DFT results

[PET-OMat-S (machine-learned potential)] TiW2 [P-3m1]: formation enthalpy = -0.1 eV per atom